Calculated properties

crystal & symmetry & system & theory & surface formation energy [J/m2] \\
\hline
monoclinic Ag$_{7}$SeS$_{3}$ & Cm, No. 8 & (10-1) slab & r²SCAN & 0.30 \\
boron carbide (B$_{13}$C$_{2}$) & - & (11-20) slab & r²SCAN & 3.06 \\
monoclinic Sn$_{8}$HfPb$_{7}$Te$_{16}$ & C2/m, No. 12 & (13-1) slab & r²SCAN+rVV10 & 0.36 \\
monoclinic Ga$_{8}$YGd$_{7}$O$_{24}$ & Cm, No. 8 & (13-1) slab & r²SCAN & 1.51 \\
trigonal ScY$_{2}$N$_{3}$ & P-3m1, No. 164 & (10-12) slab & r²SCAN+rVV10 & 1.33 \\
Nb3Te4 & P63/m & (10-10) surface & GGA-PBEsol & 0.59 \\
rhombohedral Zr$_{2}$AsTe$_{2}$ & R-3m, No. 166 & (0001) slab & vdW-DF3-opt2 & 0.21 \\
FeAl & P4/mmm & (110) surface & r²SCAN & 1.80 \\